With SevenNet-0 (machine-learned potential), we obtain for D03-ordered triiron aluminide ((001) biaxial strain, ε∥ = +2%, ε⊥ = 0) an energy relative to the unstrained cell of 8.438 meV/atom and a mean in-plane stress, positive in tension of 5.460 GPa.

Calculations on zinc telluride in No. 216 ((001) in-plane biaxial strain of -1.5%) with bond-order (force field) yield an energy relative to the unstrained cell of 2.713 meV/atom and a mean in-plane stress, positive in tension of -1.076 GPa.

Calculations on Hg5Se2Te3 in R3m (+1.5% uniaxial strain along [1-100], other dimensions held) with DFT-r2SCAN yield an energy relative to the unstrained cell of 1.437 meV/atom and a uniaxial stress, positive in tension of 0.942 GPa.

With r2SCAN+rVV10, we obtain for TaLaCa2O6 in No. 148 ((0001) in-plane biaxial strain of +0.8%) an energy relative to the unstrained cell of 1.763 meV/atom and a mean in-plane stress, positive in tension of 2.465 GPa.

Calculations on In2NaI3 in No. 71 ((010) biaxial strain, ε∥ = -4.5%, ε⊥ = 0) with DFT (LDA) yield an energy relative to the unstrained cell of 31.91 meV/atom and a mean in-plane stress, positive in tension of -3.696 GPa.

Calculations on calcium pyrotantalate in No. 227 (-1.5% [111] uniaxial strain) with MS0 yield an energy relative to the unstrained cell of 2.812 meV/atom and a uniaxial stress, positive in tension of -4.368 GPa.

With r2SCAN+SOC, we obtain for Sr4NiPtCu2P4 in Imm2 (+2% biaxial strain in the (001) plane) an energy relative to the unstrained cell of 7.560 meV/atom and a mean in-plane stress, positive in tension of 2.912 GPa.

With SevenNet-0 (machine-learned potential), we obtain for tetragonal PbTiO3 in P4mm (-3.6% uniaxial strain along [100], other dimensions held) an energy relative to the unstrained cell of 9.348 meV/atom and a uniaxial stress, positive in tension of -5.996 GPa.

With MACE-MPA-0 (machine-learned potential), we obtain for AlB6N4P3 in No. 160 ((0001) in-plane biaxial strain of +3%) an energy relative to the unstrained cell of 21.99 meV/atom and a mean in-plane stress, positive in tension of 12.50 GPa.

With PET-OMAD-S (machine-learned potential), we obtain for GaInBP3 in No. 186 ((0001) biaxial strain, ε∥ = -3%, ε⊥ = 0) an energy relative to the unstrained cell of 20.62 meV/atom and a mean in-plane stress, positive in tension of -6.264 GPa.

With PET-OMAD-S (machine-learned potential), we obtain for hexagonal perovskite barium nickelate ((0001) in-plane biaxial strain of +1%) an energy relative to the unstrained cell of 1.723 meV/atom and a mean in-plane stress, positive in tension of 2.084 GPa.

Calculations on CuWTi in No. 129 ((110) in-plane biaxial strain of +2.4%) with PET-MAD-S 1.6 (machine-learned potential) yield an energy relative to the unstrained cell of 16.12 meV/atom and a mean in-plane stress, positive in tension of 7.116 GPa.

With r2SCAN+D3(BJ)-ATM, we obtain for K4RbCsTe2H2 in No. 139 (-4.5% [110] uniaxial strain) an energy relative to the unstrained cell of 6.756 meV/atom and a uniaxial stress, positive in tension of -1.511 GPa.

Calculations on zinc tungstate in No. 13 (+1.2% [001] uniaxial strain) with SevenNet-0 (machine-learned potential) yield an energy relative to the unstrained cell of 0.833 meV/atom and a uniaxial stress, positive in tension of 1.928 GPa.

Calculations on δ-GaSe in P63mc (+1% uniaxial strain along [1-100]) with rVV10 yield an energy relative to the unstrained cell of 0.617 meV/atom and a uniaxial stress, positive in tension of 0.767 GPa.

Calculations on SiGe in No. 166 ((11-20) in-plane biaxial strain of +2%) with Tersoff (force field) yield an energy relative to the unstrained cell of 9.548 meV/atom and a mean in-plane stress, positive in tension of 3.486 GPa.

With DFT (LDA), we obtain for KMgPCl6 in P312 (+2.4% biaxial strain in the (10-10) plane) an energy relative to the unstrained cell of 2.855 meV/atom and a mean in-plane stress, positive in tension of 0.703 GPa.

With MACE-MPA-0 (machine-learned potential), we obtain for magnesium orthovanadate in No. 64 ((100) in-plane biaxial strain of +1%) an energy relative to the unstrained cell of 1.656 meV/atom and a mean in-plane stress, positive in tension of 2.290 GPa.

Calculations on hexagonal lanthana ([1-100], [0001] shear strain component = +5.4%) with DFT-PBEsol yield an energy relative to the unstrained cell of 9.657 meV/atom and a shear stress of 3.609 GPa.

Calculations on CaSrS2 in No. 166 ((10-10) in-plane biaxial strain of +1%) with SCAN+rVV10 yield an energy relative to the unstrained cell of 1.969 meV/atom and a mean in-plane stress, positive in tension of 1.199 GPa.

With DFT-r2SCAN, we obtain for ZnMg3O4 in No. 47 (-1% [010] uniaxial strain) an energy relative to the unstrained cell of 0.779 meV/atom and a uniaxial stress, positive in tension of -2.547 GPa.

With DFT-PBEsol, we obtain for barium monoaluminate in No. 5 (-1.2% [001] uniaxial strain) an energy relative to the unstrained cell of 0.765 meV/atom and a uniaxial stress, positive in tension of -1.441 GPa.

With PET-OMAD-S (machine-learned potential), we obtain for AlScYN3 in No. 156 (+1.6% [1-100] uniaxial strain) an energy relative to the unstrained cell of 2.305 meV/atom and a uniaxial stress, positive in tension of 4.067 GPa.

With MACE-MPA-0 (machine-learned potential), we obtain for Co2VNbTi8 in No. 139 ((001) in-plane biaxial strain of +3%) an energy relative to the unstrained cell of 11.05 meV/atom and a mean in-plane stress, positive in tension of 3.734 GPa.

With DFT-HSE06, we obtain for In4As2NP in No. 8 (+3% [001] uniaxial strain) an energy relative to the unstrained cell of 5.054 meV/atom and a uniaxial stress, positive in tension of 2.449 GPa.

Calculations on zinc-blende magnesium selenide in No. 216 ((111) in-plane biaxial strain of +2.25%) with DFT-PBEsol yield an energy relative to the unstrained cell of 6.583 meV/atom and a mean in-plane stress, positive in tension of 1.792 GPa.

Calculations on B2 rhodium aluminide in No. 221 ((110) in-plane biaxial strain of -3%) with CHGNet 0.3.0 (machine-learned potential) yield an energy relative to the unstrained cell of 19.03 meV/atom and a mean in-plane stress, positive in tension of -8.696 GPa.

With DFT-PBEsol, we obtain for AlGa2InAs4 in No. 25 ((001) in-plane biaxial strain of +0.8%) an energy relative to the unstrained cell of 0.943 meV/atom and a mean in-plane stress, positive in tension of 0.780 GPa.

With SevenNet-0 (machine-learned potential), we obtain for Sr4Br3Cl5 in No. 6 ([100], [010] shear strain component = +5.4%) an energy relative to the unstrained cell of 2.489 meV/atom and a shear stress of 0.444 GPa.

With rigid-ion Morse (force field), we obtain for TiAl2MgO6 in No. 146 ([0001] axis strained by -3.6%, remaining dimensions unchanged) an energy relative to the unstrained cell of 14.97 meV/atom and a uniaxial stress, positive in tension of -14.52 GPa.

With PET-MAD-S 1.6 (machine-learned potential), we obtain for Si2CSn in No. 42 ((001) in-plane biaxial strain of +3.6%) an energy relative to the unstrained cell of 29.39 meV/atom and a mean in-plane stress, positive in tension of 6.780 GPa.

Calculations on IrBaSiO6 in No. 149 ([11-20] axis strained by +2%, remaining dimensions unchanged) with DFT-PBEsol (remark: doubtful) yield an energy relative to the unstrained cell of 3.658 meV/atom and a uniaxial stress, positive in tension of 4.337 GPa.